First-principles data

r²SCAN gives tetragonal Ni14GaP [#123] a plasma frequency of 3.66 eV, a Fermi-surface rms average of v_F of 2.17 ×10⁵ m/s, a ρ_0λ product of 11.0 ×10⁻¹⁶ Ω m², a plasma frequency along the direction where it is lowest of 3.37 eV, an ω_p,max of 3.79 eV and a product of resistivity and electron mean free path along the most favourable axis of 10.4 ×10⁻¹⁶ Ω m². r2SCAN+rVV10 gives orthorhombic Li4Eu3Bi4 [#71] a plasma frequency of 1.94 eV, a Fermi-surface rms average of v_F of 3.32 ×10⁵ m/s, a ρ_0λ product of 52.9 ×10⁻¹⁶ Ω m², a plasma frequency along the direction where it is lowest of 1.01 eV, an ω_p,max of 2.75 eV and a product of resistivity and electron mean free path along the most favourable axis of 34.5 ×10⁻¹⁶ Ω m². r²SCAN predicts that tetragonal Ba2AgIn3Sn4 [#115] has a plasma frequency of 4.22 eV, a Fermi-surface rms average of v_F of 7.87 ×10⁵ m/s, a ρ_0λ product of 24.9 ×10⁻¹⁶ Ω m², a plasma frequency along the direction where it is lowest of 1.33 eV, an ω_p,max of 5.09 eV and a product of resistivity and electron mean free path along the most favourable axis of 17.6 ×10⁻¹⁶ Ω m². r²SCAN gives orthorhombic MgPd4Pt [#65] a plasma frequency of 4.44 eV, a Fermi-surface rms average of v_F of 3.25 ×10⁵ m/s, a ρ_0λ product of 10.4 ×10⁻¹⁶ Ω m², a plasma frequency along the direction where it is lowest of 4.06 eV, an ω_p,max of 4.67 eV and a product of resistivity and electron mean free path along the most favourable axis of 9.39 ×10⁻¹⁶ Ω m².